w-aluminum nitride, Li at the Al position (LiAl), charge 0, spin 1, about Cs symmetry, nucleus: Al with 4 N at 1.87 to 1.89 Å, 1.89 Å from the atom with the most spin, mean of 2 alike | PBEsol on HSE06 geometries (remark: the isotropic part lacks core polarization) | isotropic ²⁷Al hyperfine coupling a -10.7 MHz | axial ²⁷Al hyperfine coupling b (A∥ = a + 2b) 0.43 MHz
gaseous CoCp(NCMe), name: (acetonitrile)(cyclopentadienyl)cobalt | B2GP-PLYP-D3(BJ)//ωB97X-D3(BJ) (remark: not checked against measurements; a ground state's spin is unsure; spin-contaminated; the ion may have a lower form) | adiabatic electron affinity 1.47 eV
amorphous-phase W45Si30C25, melted and then quenched | PBEsol (remark: some light atoms bonded to each other; not fully relaxed; a learned potential made the glass) | density of states at the Fermi level 0.39 states/(eV atom)
chlorinated monoclinic HfO2(-111) with 2.3 terminal Cl per nm² and 6.9 bridging Cl per nm², one impact of a neutral 15 eV Ar atom, incident along the normal, aimed at a point 0.1 Å from the highest Hf atom, on a line that passes 0.10 Å from Hf at the top and 1.27 Å from O 1.5 Å below the top, slab at 0 K, depths below the host's highest atom, negative above it | r2SCAN molecular dynamics (remark: one trajectory, not a mean) | distance from the projectile to its nearest atom (at 54.8 fs) 2.20 Å | distance from the projectile to its nearest atom (at 68.4 fs) 2.79 Å | distance from the projectile to its nearest atom (at 81.9 fs) 3.06 Å | distance from the projectile to its nearest atom (at 95.1 fs) 3.33 Å | distance from the projectile to its nearest atom (at 108.2 fs) 3.60 Å | distance from the projectile to its nearest atom (at 121.3 fs) 3.95 Å
monoclinic zirconium dioxide (No. 14), Ge–Al complex (GeZr–AlZr), charge 0, spin 1/2, about C1 symmetry, nucleus: O with 1 Al at 1.96 Å and 2 Zr at 2.02 to 2.04 Å, 2.5 Å from the atom with the most spin | DD-PBE0 on HSE06 geometries (remark: a lower, rearranged state exists) | isotropic ¹⁷O hyperfine coupling a -8.24 MHz | axial ¹⁷O hyperfine coupling b (A∥ = a + 2b) -8.20 MHz | quadrupole coupling eQVzz/h of ¹⁷O -0.69 MHz | net spin on the atom (in its Voronoi cell) 0.045 electrons
polar Pca2_1 ZrO2(001) slab between the (110) faces of two chromium electrodes shorted together, t = 8 cation planes, Cr (bcc) strained to film, abrupt, single-domain, P relative to Fm-3m fluorite | PBEsol on r2SCAN+rVV10 geometries (remark: not checked against measurements) | out-of-plane electric field in the film (negative if it opposes the polarization) -0.8 MV/cm
zinc-blende Si0.5Ge0.5 (No. 216), P–B complex (PGe–BGe), an ordered alloy, charge 0, Cs symmetry, atom: the defect's P, with 4 Si as neighbours | r2SCAN | single-atom (Einstein) wavenumber (stiffest axis, with all other atoms held) 321 cm-1 | single-atom (Einstein) wavenumber (middle axis, with all other atoms held) 316 cm-1 | single-atom (Einstein) wavenumber (softest axis, with all other atoms held) 298 cm-1
gaseous SeMe(OtBu), name: (tert-butoxo)(methyl)selenium | ωB97M-V//ωB97X-D3(BJ) | Se 4p share of the orbital emptied by vertical ionization 84 % | O 2p share of the orbital emptied by vertical ionization 7 % | root-mean-square radius of the orbital emptied by vertical ionization 1.6 Å
elementary step CH3CH2I* → CH2CH2I* + H* on Cl-covered Ru(0001) with 5.9 preadsorbed Cl atoms per nm², lateral cell area: 1.02 nm² | harmonic transition-state theory on RPBE//rev-vdW-DF2 (remark: the barrier may be too high, as the path starts above the reactants' lowest state; any barrier to entering the layer is left out) | log10 of the reaction probability per collision from the gas (300 °C, if the layer doesn't block it) -17.3
interstitial oxygen beneath the stepped Rh(211) surface, O areal density 1.4 nm⁻², energetically preferred site in the top 2.15 Å of the solid | rev-vdW-DF2 (remark: this method missed its lab check on pure metals) | absorption energy (O taken from gaseous H2O minus H2, negative if exothermic) 2.38 eV | energy relative to O on the surface 2.43 eV
cubic indium(III) oxide, vacancy–Ga complex (VIn–GaIn), on In bonded to 6 O at 2.19 Å on average and In bonded to 6 O at 2.19 Å on average, magnetization 1 μB per cell at charge -2 and 0 μB per cell at charge -3, not the lowest-energy form at charge -3 | HSE06 (remark: one charge is never the lowest (negative U); such values missed their lab check) | relaxation energy (charge -2, from the geometry of charge -3) 1.09 eV | Huang Rhys factor (charge -2, from the geometry of charge -3) 36 | effective phonon energy (charge -2, along the -2/-3 configuration coordinate) 27 meV | relaxation energy (charge -3, from the geometry of charge -2) 1.32 eV | Huang Rhys factor (charge -3, from the geometry of charge -2) 39 | effective phonon energy (charge -3, along the -2/-3 configuration coordinate) 31 meV
ordered Hf0.5Zr0.5O2 (No. 7), N–Al complex (NO–AlZr), polar orthorhombic phase, Hf and Zr in alternate (001) planes, charge -1, spin 1/2, on the O site with 1 Hf and 2 Zr at a mean 2.11 Å, about C1 symmetry, nucleus: Al with 5 O at 1.92 to 2.06 Å and 1 N at 1.97 Å, part of the defect, 1.97 Å from the atom with the most spin | HSE06 (remark: the isotropic part lacks core polarization) | isotropic ²⁷Al hyperfine coupling a -36.6 MHz | axial ²⁷Al hyperfine coupling b (A∥ = a + 2b) 0.87 MHz
single Nb atom on free-standing monolayer 1H-WS2 with one S of the top layer substituted by O | HSE06+rVV10 on r2SCAN+rVV10 geometries (remark: the same calculation in r2SCAN+rVV10 missed its lab check; a lower state that displaces an atom of the sheet isn't counted) | binding energy (at its deepest site, against the free atom, positive if bound) 2.66 eV | energy relative to an adatom on the pristine sheet (at its deepest site) -0.56 eV
reaction TiCl4* + H* -> TiCl3* + HCl* on aluminum-terminated Al3Ti(110) precovered with 17.1 H/nm², lateral cell area: 1.4 nm² | RPBE//rev-vdW-DF2 (remark: an adsorbed state may be short-lived; the barrier may be far too high, as the path may not begin at the reactant's lowest pose; the surface itself rearranges; the layer rearranges into a higher form than its reference, and a lower one may exist; the search may have missed a lower arrangement of the layer) | activation barrier from the separately adsorbed reactants 2.54 eV
tetragonal PTO (No. 99), Mn at the Pb position (MnPb) | r2SCAN (remark: this charge state isn't settled) | Bader charge of the Mn atom (defect charge 0) 1.49 e
hexagonal gallium nitride, Si–Ca complex (SiGa–CaGa), +1 charge state, S = 1/2, symmetry close to C1 | r2SCAN on HSE06 geometries | net spin on all the Ca atoms 0.04 electrons | net spin on all the Ga atoms -0.03 electrons | net spin on all the N atoms 0.99 electrons | net spin on all the Si atoms 0.00 electrons
one Xe atom on free-standing graphene with a six-atom hole (one ring) | rev-vdW-DF2 on r2SCAN+rVV10 geometries (remark: r2SCAN+rVV10 missed its lab check on the few such cases measured; partly strain, at r2SCAN+rVV10's lattice constant) | energy relative to the free gas (at the transition state for passing through) 0.16 eV | barrier to pass through the sheet from its physisorption well 0.32 eV
B in-diffusion at the Si/Ti-terminated C54-TiSi2(131) surface, lattice labelled with a < b < c, θ = 1.4 B atoms nm⁻², penetration from the preferred surface site to the preferred site no more than 2.15 Å deep | BEEF-vdW on rescaled rev-vdW-DF2 geometries (remark: not checked against measurements; a lower minimum on the outer side makes the barrier from there higher; the saddle leads to a state with a displaced host atom) | overall barrier (without zero-point energy) 0.44 eV
AlTi2N (No. 194), C at a vacancy trap on the Ti sublattice, C neighbors: 3 Al + 3 Ti, incl. vacancy formation energy, μ(C) = μ(diamond), μ(Ti) = μ(elemental Ti) | RPBE on rescaled r2SCAN geometries (remark: not checked against measurements; a site further from the vacancy may bind it more) | solution energy (without zero-point energy) 4.36 eV
alpha-quartz germania, Cu at the Ge position (CuGe) | HSE06 (remark: this charge state isn't settled) | distance from the Cu atom to its nearest neighbour, O (charge +4) 1.89 Å | displacement of the Cu atom from the lattice site (charge +4) 2.39 Å
interstitial H in amorphous In-W oxide (In:W = 5:1) | r2SCAN (remark: a learned potential made the glass; not checked against measurements; the RPA puts such levels lower in energy; single trapped electrons weren't searched, and may be lower in hybrids) | standard deviation over sites of the transition level (+1/-1) 0.16 eV | standard deviation over sites of the transition level (+1/-1, after any downhill hop at each charge) 0.16 eV | standard deviation over sites of the transition level (+1/-1, counting only the hydride at -1) 0.17 eV
amorphous multicomponent oxide with In, Ga and Zn cations in a mole ratio of 1:3:2, Zn atom (bonded to 4 O and 1 H; to 4 O without the defect; 2.08 Å from the defect) at an O vacancy with one H 3.6 Å away (charge -1; as H on metal; the missing O was bonded to 1 Ga and 3 Zn; the metals nearest to the vacant site are Zn at 1.2 Å, Ga at 1.6 Å, Zn at 2.4 Å, Ga at 3.0 Å and Ga at 3.5 Å) | LAK on r2SCAN geometries (remark: such values missed their lab check; a learned potential made the glass; metals trap two of the electrons, and in HSE06 such forms are almost never as stable as charge +1) | quadrupole coupling C_Q of ⁶⁷Zn 28.1 MHz
oxygen interstitial close to the amorphous Al2O3/amorphous InGaZnO4 interface, 1.5 Å into the amorphous InGaZnO4 from interface 2, bonded to 1 In + 2 O at charge +2, bonded to 1 Al + 1 Ga + 1 In + 1 Zn at charge -2 | r2SCAN (remark: one site in one model; a metastable level in HSE06; the glass itself may hold the carrier; includes a wider rearrangement of the stack; not converged with the cell's size; its depth differs with its charge; the same calculation in HSE06 missed its lab check) | transition level above valence band of amorphous InGaZnO4 (-1/-2) 0.47 eV
dinickel silicide (No. 62), Cl diffusing interstitially | PBEsol on rescaled r2SCAN geometries (remark: not checked against measurements; the small cell strains the interstitial, raising its energy; the small cell strains the saddle, raising its energy; an unconverged hop may be higher) | migration barrier for diffusion along [010] (without zero-point energy) 0.62 eV | migration barrier for diffusion along [010] (with zero-point energy from r2SCAN) 0.61 eV
bare cubic TaN(100), distorted, C atom (bonded to F and 2 C) of intact adsorbed hexafluorobutadiene, coverage 0.65 per nm² | r2SCAN on r2SCAN+rVV10 geometries (remark: the thin slab distorts; the surface is metastable, as it has a lower form; at best metastable, as a reacted form is lower) | Bader charge of C (ground state) 0.59 e | Bader charge of C (with the core hole, counting its charge) -0.50 e | adsorbate's gain of Bader electrons with the core hole (which overstates the charge transfer) 0.89
Co(EtCp)2 adsorbed on Si-terminated CoSi2(111) precovered with 6.1 Co per nm², lateral cell area: 1.49 nm² | rev-vdW-DF2 (remark: this method missed its lab check on clean surfaces; includes a transfer of charge that depends on the cell, and is probably overstated; it binds differently on the clean surface) | change in adsorption energy from the clean surface (positive if weaker) -0.26 eV
Si4O5N2 on (001)-oriented Si, interstitial H (charge +1; 5.4 Å into the Si from the interface; nearest its centre are H at 0.0 Å, Si at 1.6 Å and Si at 1.6 Å) in a stack | PBEsol on HSE06 geometries (remark: atoms' shifts narrowly missed their lab check; one small model of the interface) | initial-state Si 2p binding-energy shift caused by the defect (one atom 3.4 Å from the defect's centre) 0.33 eV | initial-state Si 2p binding-energy shift caused by the defect (one atom 3.6 Å from the defect's centre) 0.34 eV | initial-state Si 2p binding-energy shift caused by the defect (one atom 3.8 Å from the defect's centre) 0.32 eV | initial-state Si 2p binding-energy shift caused by the defect (mean over 2 atoms 3.9 Å from the defect's centre) 0.32 eV | initial-state Si 2p binding-energy shift caused by the defect (one atom 4.0 Å from the defect's centre) 0.33 eV | initial-state Si 2p binding-energy shift caused by the defect (one atom 4.1 Å from the defect's centre) 0.30 eV
amorphous InGaZnO4 of low density (5.53 g/cm³), Zn atom (bonded to 4 O; 3.60 Å from the defect) at interstitial H (charge -1; as H on metal; nearest metals Ga at 1.5 Å, Ga at 2.7 Å, Ga at 2.8 Å, Ga at 3.2 Å and Zn at 3.3 Å) | r2SCAN (remark: not checked against measurements; a learned potential made the glass; usually not the lowest form at this charge; includes a lasting rearrangement of the glass; without the cell's charged background, about 0.2 eV higher per unit of positive charge; with the core hole its sign may differ) | initial-state Zn 1s binding-energy shift (relative to its element's mean in the defect-free film) 0.00 eV | initial-state Zn 1s binding-energy shift (relative to the same atom without the defect) -0.04 eV
α-cristobalite SiO2(101) with 4.9 Q³ silanols/nm², surface O atom (bonded to H and Si, and to Mn of the adsorbate; level with the adsorbate-free surface's top heavy atom) beside the adsorbed product of the step O-Mn(EtCp)* + H2S → O-Mn(SH)* + EtCpH (earlier: Mn(EtCp)2 binds at O-H and loses EtCp as EtCpH), adsorption density 0.61 nm⁻² | r2SCAN+rVV10 (remark: the product may have lower forms) | bond length O-H 0.97 Å | bond length O-Si 1.64 Å | bond length O-Mn (to the adsorbate) 2.39 Å
corundum (aluminum oxide), Ge–Ca complex (GeAl–CaAl), charge +1, spin 1/2, about C1 symmetry, nucleus: Ge with 6 O at 1.88 to 1.92 Å, part of the defect, 5.3 Å from the atom with the most spin | HSE06 (remark: the isotropic part lacks core polarization) | isotropic ⁷³Ge hyperfine coupling a 0.12 MHz | axial ⁷³Ge hyperfine coupling b (A∥ = a + 2b) -0.03 MHz
SiCl2CH2CHCH2* → CH2CHCH2* + SiCl2* step on the Ni/Si-terminated NiSi(010) slab (bulk axes ordered b < a < c) | rev-vdW-DF2 (remark: this method missed its lab check; the saddle has no imaginary mode on a rigid slab) | activation barrier from the adsorbed reactant 1.08 eV
tantalum (No. 136), Ir interstitial defect (Ir_i) | r2SCAN (remark: not checked against measurements) | solution energy (against bulk Ir) 1.54 eV